formula	symmetry	system	theory	remark	volume change (at 1% tensile strain) [%]	volume change (at 2.5% tensile strain) [%]	volume change (at 5% tensile strain) [%]	volume change (at 7.5% tensile strain) [%]	volume change (at 8.8% tensile strain) [%]	volume change (at 10% tensile strain) [%]
elemental ruthenium (Ru)	#194	ordered alloy with Te substituting for 1 of 16 Ru atoms, neutral Ru15Te cell of symmetry P-6m2, in tension along [0001], other stresses relaxed	r²SCAN	run without spin, though a magnetic state lies lower at the highest stress	0.5	1.3	2.8	4.4	5.2	6.1